- Cs$_2$Ni$_3$F$_8$ (space group C2/m, no. 12): r²SCAN+U calculated least direct gap 4.86 eV
- BaLaCu$_2$O$_4$ (space group Pmma, no. 51): PBE0 calculated least direct gap 3.74 eV, density 6.22 g/cm³, energy above competing phases 34 meV/atom
- BaCu$_3$O$_4$ (space group P2/m, no. 10): r²SCANh calculated least direct gap 2.38 eV, density 6.39 g/cm³, energy above competing phases 98 meV/atom
- Y2IrO5 (space group P21/c): r²SCAN calculated least direct gap 0.34 eV
- Ca2OSe (space group P4/nmm): r²SCAN calculated least direct gap 2.80 eV
- Ba$_3$Zn$_2$O$_5$ (space group P$\bar{1}$, no. 2): r²SCAN calculated least direct gap 2.24 eV
- NiHf$_2$GeTe$_5$ (space group Cmcm, no. 63): r²SCAN+rVV10 calculated least direct gap 0.21 eV
- In$_2$HfGeTe$_6$ (space group P3, no. 143): r²SCAN calculated least direct gap 0.73 eV
- Li$_4$Ca$_2$MgSi$_2$N$_6$ (space group C2/m, no. 12): HSE06 calculated least direct gap 4.63 eV
- Na3Mg3Zr7NbN14 (space group R3): PBEsol calculated least direct gap 1.21 eV
- HfMoO$_5$ (space group P2$_1$/c, no. 14): HSE06+D3 calculated least direct gap 3.99 eV, density 7.02 g/cm³
- bonattite (CuSO$_4$·3H$_2$O): HSE06 calculated least direct gap 4.37 eV